Crystal  Space group  System  Theory  Coherence (tunnelling) conductivity normalised to total κ<sub>L</sub> at room temperature (BTE, MLIP force constants) [%]  Fraction of the scattering of heat-carrying phonons arising from four-phonon (4ph) processes at room temperature in a Boltzmann transport calculation with a machine learning interatomic potential (MLIP) [%]  Thermal-conductivity-weighted median phonon mean free path at room temperature from the BTE with a machine-learning interatomic potential [nm]  κ<sub>lat</sub> (a axis, 300 K, MLIP-BTE) [W/mK]  Lattice contribution to the thermal conductivity along b at room temperature (Boltzmann transport, ML interatomic potential) [W/mK]  Lattice thermal conductivity κ<sub>L</sub> in the c direction at room temperature from the phonon BTE with a machine learning interatomic potential [W/mK]  expt.
ZnBe4Te5  R3m  temperature: 300  Boltzmann equation in PET-MAD, on a structure that the potential relaxed and DFT didn't  0.00  10.0  142.8  33.62  33.62  18.45  -
AgLa<sub>3</sub>GeSe<sub>3</sub>S<sub>4</sub>  No. 173  temperature: 300  Boltzmann equation in PET-MAD, on a structure that the potential relaxed and DFT didn't  12.62  9.0  20.1  1.03  1.03  1.84  -
boron oxide (B<sub>2</sub>O<sub>3</sub>)  No. 60  temperature: 300  Boltzmann equation in PET-MAD, on a structure that the potential relaxed and DFT didn't  0.89  3.2  138.3  67.07  88.48  80.52  B2O3 (amorphous): thermal conductivity = 0.58 W/(m K) (300 K), thermal conductivity = 0.52 W/(m K) (298 K, hot-wire)
Cs<sub>2</sub>InGaTe<sub>4</sub>  No. 15  temperature: 300  Boltzmann equation in PET-MAD, on a structure that the potential relaxed and DFT didn't  40.97  12.5  15.7  0.29  0.29  0.18  -
MgRuSe<sub>4</sub>  No. 14  temperature: 300  Boltzmann equation in PET-MAD, on a structure that the potential relaxed and DFT didn't  2.06  4.9  36.5  6.32  7.49  7.42  -
cadmium diarsenide (CdAs<sub>2</sub>)  No. 98  temperature: 300  Boltzmann equation in PET-MAD, on a structure that the potential relaxed and DFT didn't  2.55  11.0  47.7  2.57  2.57  4.51  -
gold monosulfide (AuS)  No. 12  temperature: 300  Boltzmann equation in PET-MAD, on a structure that the potential relaxed and DFT didn't  0.94  18.2  52.7  1.60  23.44  1.44  -
RbPaO3  Pm-3m  temperature: 300  Boltzmann equation in PET-MAD, on a structure that the potential relaxed and DFT didn't  8.52  21.4  7.7  4.00  4.00  4.00  -